Computed values

A (101)-oriented surface of InRh₂Hf₂ (P4/mbm) (10.3 Å thick film) was studied in PET-MAD-S 1.6 (machine-learned potential), where its surface energy equals 1.93 J/m².

A neutral W vacancy in NbWS4 (P1) (36-atom cell, from the pure elements) was studied in rev-vdW-DF2 (remark: doubtful: it includes the strain energy of another functional's geometry), where its formation energy equals 5.79 eV.

The (11-20) surface of HfZrCu6 (R-3) (11.1 Å film) was studied in vdW-DF3-opt2, where its work function equals 5.01 eV.

Sc substituting for Ta in TaP (I41md) (1 in 18) was studied in r2SCAN, where its lattice constant a equals 3.333 Å, its lattice constant c equals 11.43 Å, its mean distance from the doped site to its 6 nearest neighbours equals 2.572 Å and its change in volume per atom equals 0.701 %.

Within EV93, a neutral vacant cobalt site (next to 8 Co and 4 Ir) in Co₆IrTa (P4/mmm) (32 atoms/cell) is found to have a density of states within about 0.4 eV of the Fermi level of 1.155 states/eV per atom, a spin polarisation near the Fermi level of -38.37 %, a net spin moment of the cell of 31.37 μB and a largest spin moment on one atom of 1.718 μB.

A cadmium substitutional on zinc in wurtz-kesterite ZnAg₂SiS₄ (1 of 4 replaced) was studied in HSE06, where its calculated widest gap near the Fermi level equals 2.817 eV and its calculated gap between filled and empty levels equals 2.817 eV. Experiment gives undoped ZnAg2SiS4 (monoclinic, Pc) a band gap of 3.28 eV (direct).

Co substituting for Fe in CsFeF4 (Pbcm) (25% Co) was studied in PBEsol+DMFT (remark: not the ground state), where its largest lasting moment of a d shell in the paramagnet equals 4.797 μB and its largest instantaneous moment of a d shell equals 4.815 μB.

A (110)-oriented surface of RuZrSb (F-43m) (19.9 Å thick film) was studied in PBEsol, where its work function equals 3.99 eV.

A (001)-oriented surface of KBr₃ (P-1) (7.0 Å thick film) was studied in HSE06, where its ionization energy equals 6.87 eV.

F substituting for O (site 3 of 8) in NbTi3O8 (Cm) (1 in 24) was studied in PBEsol, where its density of states within about 0.4 eV of the Fermi level equals 0.594 states/eV per atom.

Sr2Cu2ScAlN2 (Imma) was studied in PBEsol, where its density of states within about 0.4 eV of the Fermi level equals 0.261 states/eV per atom, its highest zone-centre vibration of the computed cell equals 760.5 cm⁻¹ and its energy of mixing from SrCuAlN and SrCuScN in the P4/nmm structure equals 5.910 meV/atom.

The (10-10) surface of Fe7GaAl4 (P-3m1) (10.5 Å film) was studied in r2SCAN (remark: doubtful: it includes the strain energy of another functional's geometry), where its surface energy equals 2.16 J/m².

Within rev-vdW-DF2, Ru substituting for W in 2H-WS2 (P63/mmc) (1 in 8) (remark: doubtful) is found to have a substitution energy of 3.01 eV.

Within PBEsol, a ruthenium substitutional on rhodium in RhMnP (P31m) (1 of 9 replaced) is found to have a lattice constant a of 6.144 Å, a lattice constant c of 3.514 Å, a mean distance from the doped site to its 4 nearest neighbours of 2.324 Å and a change in volume per atom of 0.186 %.

Within r²SCAN+SOC, the (010) surface of PdAu2Sn4 (C2/m) (8.3 Å film) (remark: doubtful: it includes the strain energy of another functional's geometry) is found to have a surface energy of 0.85 J/m².

A neutral Na vacancy in NaFe2BiO6 (R3) (40-atom cell) was studied in PBEsol (remark: doubtful: the moment doesn't fit the electron count, so bands are partly filled on this k-mesh), where its density of states within about 0.4 eV of the Fermi level equals 0.371 states/eV per atom, its spin polarisation near the Fermi level equals -17.63 %, its net spin moment of the cell equals 25.8 μB and its largest spin moment on one atom equals 2.537 μB.